Within harmonic transition-state theory on optB88-vdW//rev-vdW-DF2, the reaction Pt(CH3)2(CO)2* → Pt(CH3)(CO)2* + CH3* on Pt(111) (remark: the same calculation in rev-vdW-DF2 missed its lab check on barriers) is found to have a decadic logarithm of the forward rate coefficient in s⁻¹ at 200 °C of 4.5, a decadic logarithm of the forward rate coefficient in s⁻¹ at 300 °C of 5.9, a decadic logarithm of the forward rate coefficient in s⁻¹ at 400 °C of 6.9 and a log10 γ at 300 °C, γ = reaction probability per gas-surface collision of 0.0.

Within harmonic transition-state theory on RPBE//rev-vdW-DF2, N2O* → NO* + N* on Ru(0001) with 3.1 Me-amd per nm² (1.59 nm² cell, Me-amd: N,N'-dimethylacetamidinate) (remark: the reactant is unbound in this method, so this means little) is found to have a decadic logarithm of the forward rate coefficient in s⁻¹ at 200 °C of 13.0, a decadic logarithm of the forward rate coefficient in s⁻¹ at 300 °C of 13.1 and a decadic logarithm of the forward rate coefficient in s⁻¹ at 400 °C of 13.1.

Within harmonic transition-state theory on r2SCAN+rVV10//rev-vdW-DF2, MoI4* → MoI3* + I* on Mo(110) already carrying 10.7 × 10¹⁴ Si adatoms/cm² (1.12 nm² cell) (remark: the same calculation in rev-vdW-DF2 missed its lab check on clean surfaces' barriers; an adsorbed state may be short-lived; may be too fast, as any rise to the separated fragments isn't counted) is found to have a decadic logarithm of the forward rate coefficient in s⁻¹ at 200 °C of 12.1, a decadic logarithm of the forward rate coefficient in s⁻¹ at 300 °C of 12.2 and a decadic logarithm of the forward rate coefficient in s⁻¹ at 400 °C of 12.2.

the surface step AlH3(N(CH3)3)* → H* + AlH2(N(CH3)3)* on Al-precovered Rh(111) (11.9 Al per nm²) (1.01 nm² cell) was studied in harmonic transition-state theory on RPBE//rev-vdW-DF2 (remark: the barrier may be too high, as the path starts above the reactants' lowest state; the surface itself rearranges; the layer rearranges into a higher form than its reference, and a lower one may exist; the search may have missed a lower arrangement of the layer; may be too fast, as any rise to the separated fragments isn't counted), where its decadic logarithm of the forward rate coefficient in s⁻¹ at 200 °C equals 4.7, its decadic logarithm of the forward rate coefficient in s⁻¹ at 300 °C equals 6.2, its decadic logarithm of the forward rate coefficient in s⁻¹ at 400 °C equals 7.2 and its log10 γ at 300 °C, γ = reaction probability per gas-surface collision equals -4.1.

Within harmonic transition-state theory on RPBE//rev-vdW-DF2, the reaction CH3CHCH2N(CH3)CH3* → CH3CHCHN(CH3)CH3* + H* on Al-terminated Ni2Al3(10-11) is found to have a decadic logarithm of the forward rate coefficient in s⁻¹ at 200 °C of 3.9, a decadic logarithm of the forward rate coefficient in s⁻¹ at 300 °C of 5.8, a decadic logarithm of the forward rate coefficient in s⁻¹ at 400 °C of 7.2 and a log10 of the reverse reaction rate per site in s⁻¹ at unit coverages and 300 °C of 4.4.

Within harmonic transition-state theory on rev-vdW-DF2, CH3CH2I(ads) → C2H5(ads) + I(ads) on Ir(111) with 1.9 nm⁻² of preadsorbed hexafluoroacetylacetonate (1.61 nm² cell, hfac: hexafluoroacetylacetonate) (remark: this method missed its lab check on clean surfaces' barriers; further bonds break past the saddle) is found to have a decadic logarithm of the forward rate coefficient in s⁻¹ at 200 °C of 10.4, a decadic logarithm of the forward rate coefficient in s⁻¹ at 300 °C of 10.8, a decadic logarithm of the forward rate coefficient in s⁻¹ at 400 °C of 11.1 and a log10 of the reverse reaction rate per site in s⁻¹ at unit coverages and 300 °C of 1.8.

HCO* → CO* + H* on Si-terminated HfSi(210) (b < c < a) was studied in harmonic transition-state theory on RPBE//rev-vdW-DF2, where its decadic logarithm of the forward rate coefficient in s⁻¹ at 200 °C equals 7.7, its decadic logarithm of the forward rate coefficient in s⁻¹ at 300 °C equals 8.7, its decadic logarithm of the forward rate coefficient in s⁻¹ at 400 °C equals 9.5 and its log10 of the reverse reaction rate per site in s⁻¹ at unit coverages and 300 °C equals 9.6.

Within harmonic transition-state theory on RPBE//rev-vdW-DF2, the reaction Ti(CH3)(NH2)Cp2* → Ti(NH2)Cp2* + CH3* on N/Ti-terminated TiN(100) (remark: only an estimate, as no saddle converged) is found to have a decadic logarithm of the forward rate coefficient in s⁻¹ at 200 °C of 8.3, a decadic logarithm of the forward rate coefficient in s⁻¹ at 300 °C of 9.1, a decadic logarithm of the forward rate coefficient in s⁻¹ at 400 °C of 9.7 and a log10 of the reverse reaction rate per site in s⁻¹ at unit coverages and 300 °C of 10.3.

Within harmonic transition-state theory on rev-vdW-DF2, the reaction SiHCl3* → SiHCl2* + Cl* on Si-terminated tetragonal MoSi2(112) precovered with 3.6 (Cp) per nm² (1.65 nm² cell) (remark: this method missed its lab check on clean surfaces' barriers; the barrier may be too high, as the path starts above the reactants' lowest state; the layer rearranges into a higher form than its reference, and a lower one may exist; the search may have missed a lower arrangement of the layer; DFT didn't follow the whole path) is found to have a decadic logarithm of the forward rate coefficient in s⁻¹ at 200 °C of -7.5, a decadic logarithm of the forward rate coefficient in s⁻¹ at 300 °C of -4.1, a decadic logarithm of the forward rate coefficient in s⁻¹ at 400 °C of -1.8 and a log10 of the reactive sticking probability at 300 °C, assuming no blocking by the layer of -17.6.

Within harmonic transition-state theory on RPBE//rev-vdW-DF2, the decomposition of surface-bound cyclopentadienyl into an adsorbed CCHCHCHCH ring and one hydrogen adatom on the aluminum-terminated (100) face of NiAl (remark: a much lower path may exist) is found to have a decadic logarithm of the forward rate coefficient in s⁻¹ at 200 °C of -3.2, a decadic logarithm of the forward rate coefficient in s⁻¹ at 300 °C of -0.4, a decadic logarithm of the forward rate coefficient in s⁻¹ at 400 °C of 1.7 and a log10 of the reverse reaction rate per site in s⁻¹ at unit coverages and 300 °C of 0.1.

Within harmonic transition-state theory on r2SCAN+rVV10//rev-vdW-DF2, the reaction Al(N(CH3)2)2Cl* → Al(N(CH3)2)2* + Cl* on Al/Cu-terminated θ-CuAl2(101) (remark: the same calculation in rev-vdW-DF2 missed its lab check on barriers) is found to have a decadic logarithm of the forward rate coefficient in s⁻¹ at 200 °C of 6.9, a decadic logarithm of the forward rate coefficient in s⁻¹ at 300 °C of 8.2, a decadic logarithm of the forward rate coefficient in s⁻¹ at 400 °C of 9.1, a log10 of the reverse reaction rate per site in s⁻¹ at unit coverages and 300 °C of 11.4 and a log10 γ at 300 °C, γ = reaction probability per gas-surface collision of 0.0.

the reaction Al(CH3)* → Al* + CH3* on Al/Rh-terminated RhAl(110) precovered with 4.0 Cl per nm² (1.01 nm² cell) was studied in harmonic transition-state theory on RPBE//rev-vdW-DF2 (remark: the barrier may be too high, as the path starts above the reactants' lowest state), where its decadic logarithm of the forward rate coefficient in s⁻¹ at 200 °C equals -11.2, its decadic logarithm of the forward rate coefficient in s⁻¹ at 300 °C equals -7.1 and its decadic logarithm of the forward rate coefficient in s⁻¹ at 400 °C equals -4.3.

the reaction Ni(dmap)2* → Ni(dmap)* + dmap* on Ni/Si-terminated NiSi(111) precovered with 3.9 I per nm² (1.54 nm² cell, dmap: 1-dimethylamino-2-propoxide) was studied in harmonic transition-state theory on r2SCAN+rVV10//rev-vdW-DF2 (remark: the same calculation in rev-vdW-DF2 missed its lab check on clean surfaces' barriers; may be too fast, as any rise to the separated fragments isn't counted), where its decadic logarithm of the forward rate coefficient in s⁻¹ at 200 °C equals 6.9, its decadic logarithm of the forward rate coefficient in s⁻¹ at 300 °C equals 7.9 and its decadic logarithm of the forward rate coefficient in s⁻¹ at 400 °C equals 8.7.

the reaction Al(N(CH3)2)I2* → AlI2* + N(CH3)2* on Al/Cu-terminated η2-CuAl(001) (axes b < c < a) was studied in harmonic transition-state theory on r2SCAN+rVV10//rev-vdW-DF2 (remark: the same calculation in rev-vdW-DF2 missed its lab check on barriers; the saddle has no imaginary mode on a rigid slab), where its decadic logarithm of the forward rate coefficient in s⁻¹ at 200 °C equals 1.8, its decadic logarithm of the forward rate coefficient in s⁻¹ at 300 °C equals 3.9, its decadic logarithm of the forward rate coefficient in s⁻¹ at 400 °C equals 5.4, its log10 of the reverse reaction rate per site in s⁻¹ at unit coverages and 300 °C equals 8.8 and its log10 γ at 300 °C, γ = reaction probability per gas-surface collision equals 0.0.

the surface reaction AlBr2Cl* → AlBrCl* + Br* on aluminum-terminated D023-ZrAl3(110) was studied in harmonic transition-state theory on RPBE//rev-vdW-DF2, where its decadic logarithm of the forward rate coefficient in s⁻¹ at 200 °C equals 12.1, its decadic logarithm of the forward rate coefficient in s⁻¹ at 300 °C equals 12.2, its decadic logarithm of the forward rate coefficient in s⁻¹ at 400 °C equals 12.2, its log10 of the reverse reaction rate per site in s⁻¹ at unit coverages and 300 °C equals 10.0 and its log10 γ at 300 °C, γ = reaction probability per gas-surface collision equals 0.0.

Within harmonic transition-state theory on rev-vdW-DF2, hydrogen transfer from SiH3Cl* to the Sc/Si-terminated ScSi(010) surface (c < a < b axis convention) to give SiH2Cl* and H* (remark: this method missed its lab check on barriers; a lower path, on which other bonds change too, may exist; it probably has a faster way to split; only an estimate, as no saddle converged) is found to have a decadic logarithm of the forward rate coefficient in s⁻¹ at 200 °C of 8.9, a decadic logarithm of the forward rate coefficient in s⁻¹ at 300 °C of 9.6, a decadic logarithm of the forward rate coefficient in s⁻¹ at 400 °C of 10.1, a log10 of the reverse reaction rate per site in s⁻¹ at unit coverages and 300 °C of 4.0 and a log10 γ at 300 °C, γ = reaction probability per gas-surface collision of 0.0.

Within harmonic transition-state theory on RPBE//rev-vdW-DF2, the reaction Pt(CH2CHCH2)2* + H* → Pt(CH2CHCH2)* + CH3CHCH2* on Si-terminated PtSi(011) (axes b < a < c) precovered with 2.5 H per nm² (1.58 nm² cell) (remark: the barrier may be too low, as DFT didn't follow the whole path; DFT didn't follow the whole path; may be too fast, as any rise to the separated fragments isn't counted) is found to have a log10 of the forward rate coefficient in s⁻¹ per surface site at 200 °C, for unit coverages of the reactants of -5.8, a log10 of the forward rate coefficient in s⁻¹ per surface site at 300 °C, for unit coverages of the reactants of -2.5 and a log10 of the forward rate coefficient in s⁻¹ per surface site at 400 °C, for unit coverages of the reactants of -0.1.

Within harmonic transition-state theory on rev-vdW-DF2, the decomposition of chemisorbed or physisorbed Al(CH3)F to surface-bound Al(CH3) and F on Al/Ru-terminated RuAl(110) (remark: this method missed its lab check on barriers) is found to have a decadic logarithm of the forward rate coefficient in s⁻¹ at 200 °C of 8.6, a decadic logarithm of the forward rate coefficient in s⁻¹ at 300 °C of 9.6, a decadic logarithm of the forward rate coefficient in s⁻¹ at 400 °C of 10.2 and a log10 of the reverse reaction rate per site in s⁻¹ at unit coverages and 300 °C of 13.0.

Within harmonic transition-state theory on r2SCAN+rVV10//rev-vdW-DF2, acetylacetonate release SiI2OC(CH3)(CHC(CH3)(O))* → acac* + SiI2* on mixed Co/Si-terminated CoSi2(110) (acac: acetylacetonate) (remark: the same calculation in rev-vdW-DF2 missed its lab check on barriers) is found to have a decadic logarithm of the forward rate coefficient in s⁻¹ at 200 °C of 6.9, a decadic logarithm of the forward rate coefficient in s⁻¹ at 300 °C of 7.8 and a decadic logarithm of the forward rate coefficient in s⁻¹ at 400 °C of 8.4.